[PBEsol] Sc4RhCu2Ga (R-3m), (10-10) facet, film thickness 5.3 Å: calculated band-gap energy = 0.00 eV